Calculated properties

CuZnGaTe3 (010) surface in Cm, monoclinic | r²SCAN | ionization energy 5.0 eV
La5PTe4 in I4/mmm, tetragonal | r²SCAN+rVV10 | elongation of the equilibrium shape 1 | flatness of the equilibrium shape 1.27 | share of the equilibrium shape on its main form of face 61 % | mean surface energy of the equilibrium shape 0.55 J/m² | formation energy of a 5 nm particle -1.672 eV per atom | sphericity of the equilibrium shape 0.80
Pr3Au5In in Amm2 | r²SCAN | bulk modulus 88 GPa
Fe3AlSi2 in P-3m1, trigonal | r²SCAN | formation energy -0.3 eV per atom
ZnGaPS in Pmn2_1, orthorhombic | r²SCAN | bulk modulus 82 GPa
ScHf5N4 in C2/m, monoclinic, C in an interstitial position (C_i) | LDA | binding energy of one added C atom 2.78 eV | volume that one added C atom takes up 1.9 Å³ | change of the cell's net moment with one C atom added 0.00 μB
LiYB in Cmcm, orthorhombic | RPA on RPBE's orbitals, for r²SCAN's lowest face | surface energy by the RPA 0.66 J/m²
Mg5NbRh6 (11-21) surface in P-3m1, trigonal | r²SCAN | surface energy 1.9 J/m²